When triclinic Al5Cu in P-1 (on the lattice of AgAl5) is calculated with v2-sregTM, the density of states within about 0.2 eV of the Fermi level is 0.363 states/eV per atom.

We ran DFT (r2SCAN) on hexagonal Ni2B in P-62m and found that its density of states within about 0.2 eV of the Fermi level is 0.627 states/eV per atom.

When tetragonal NiPdIn2 in P4/mmm is calculated with SCAN+rVV10, the density of states within about 0.2 eV of the Fermi level is 0.375 states/eV per atom and the mean Fermi velocity is 8.394 10⁵ m/s.

When rhombohedral ordered Si0.5Ge0.5 in R3 (at 5 GPa) is calculated with GFN1-xTB (tight binding), the density of states within about 0.2 eV of the Fermi level is 0.122 states/eV per atom.

When W2Mo4RuCu in Pmmm is calculated with hybrid DFT (HSE06), the density of states within about 0.2 eV of the Fermi level is 0.753 states/eV per atom.

When rhombohedral BiSbAs2 in R3m (-1% uniaxial strain along [1-100]) is calculated with HSEsol, the density of states within about 0.2 eV of the Fermi level is 0.109 states/eV per atom.

When monoclinic InAg2 in Cm is calculated with r2SCAN+D4, the density of states within about 0.2 eV of the Fermi level is 0.290 states/eV per atom.

We ran hybrid DFT (HSE06) on orthorhombic GaZn2MgSr in Imm2 and found that its density of states within about 0.2 eV of the Fermi level is 0.444 states/eV per atom.

We ran hybrid DFT (HSE06) on orthorhombic Ta3HfCN3 in Amm2 and found that its density of states within about 0.2 eV of the Fermi level is 0.227 states/eV per atom.

When tetragonal CuTaHf in P4/nmm is calculated with hybrid DFT (HSE06), the density of states within about 0.2 eV of the Fermi level is 0.835 states/eV per atom.

When Na5Sn2 in R-3m is calculated with DFT (PBEsol), the density of states within about 0.2 eV of the Fermi level is 0.258 states/eV per atom.

We ran DFT (r2SCAN) on cubic Sc3MgC in Pm-3m and found that its density of states within about 0.2 eV of the Fermi level is 1.005 states/eV per atom, its shear modulus (Hill average) is 52.85 GPa, its Young's modulus (Hill average) is 132.3 GPa, its elastic constant C11 is 135.1 GPa, its elastic constant C12 is 65.57 GPa and its elastic constant C44 is 70.00 GPa.

We ran DFT (r2SCAN) on hexagonal MoAs in P-6m2 (-2% uniaxial strain along [0001]) and found that its density of states within about 0.2 eV of the Fermi level is 0.468 states/eV per atom, its mean Fermi velocity is 5.253 10⁵ m/s, its Drude plasma energy (mean over directions) is 4.892 eV, its Drude plasma energy (in the basal plane) is 4.670 eV, its Drude plasma energy (along c) is 5.310 eV and its resistivity times mean free path, ρλ (mean over directions) is 12.46 10⁻¹⁶ Ω m².

We ran DFT (LDA) on Heusler TiRu2Ga in Fm-3m and found that its density of states within about 0.2 eV of the Fermi level is 0.861 states/eV per atom and its mean Fermi velocity is 3.439 10⁵ m/s.

We ran DFT (r2SCAN) on tetragonal Sn2AgZnSr in I-4m2 and found that its density of states within about 0.2 eV of the Fermi level is 0.225 states/eV per atom, its Drude plasma energy (mean over directions) is 4.517 eV, its Drude plasma energy (in the basal plane) is 4.822 eV, its Drude plasma energy (along c) is 3.835 eV, its resistivity times mean free path, ρλ (mean over directions) is 22.85 10⁻¹⁶ Ω m² and its resistivity times mean free path, ρλ (in the basal plane) is 20.51 10⁻¹⁶ Ω m².

We ran hybrid DFT (HSE06) on orthorhombic Pt2Si in Immm and found that its density of states within about 0.2 eV of the Fermi level is 0.261 states/eV per atom and its mean Fermi velocity is 9.968 10⁵ m/s.

We ran vdW-DF-cx on tetragonal W3Ta5 in P4/mmm and found that its density of states within about 0.2 eV of the Fermi level is 0.892 states/eV per atom.

We ran DFT (PBEsol) on rhombohedral Mo4RuNb2 in R3m and found that its density of states within about 0.2 eV of the Fermi level is 0.752 states/eV per atom, its shear modulus (Hill average) is 108.0 GPa, its Young's modulus (Hill average) is 284.2 GPa, its elastic constant C11 is 396.7 GPa, its elastic constant C12 is 179.2 GPa and its elastic constant C13 is 197.9 GPa.

When MoAl2 in Cmcm is calculated with hybrid DFT (HSE06), the density of states within about 0.2 eV of the Fermi level is 0.179 states/eV per atom.

When rhombohedral PbSn6Si3 in R3m is calculated with hybrid DFT (HSE06), the density of states within about 0.2 eV of the Fermi level is 0.083 states/eV per atom.

When cubic AlY in Pm-3m is calculated with HSEsol, the density of states within about 0.2 eV of the Fermi level is 0.255 states/eV per atom and the mean Fermi velocity is 7.412 10⁵ m/s.

We ran hybrid DFT (HSE06) on orthorhombic CuIrZr in Cmcm (at 10 GPa) and found that its density of states within about 0.2 eV of the Fermi level is 0.462 states/eV per atom.

We ran SCAN+rVV10 on Mg3AgAl3Ge2 in P-62m and found that its density of states within about 0.2 eV of the Fermi level is 0.296 states/eV per atom.

When tetragonal Zr2TiSi2 in P4/mbm (on the lattice of TiTa2Si2) is calculated with r2SCAN-L, the density of states within about 0.2 eV of the Fermi level is 0.880 states/eV per atom.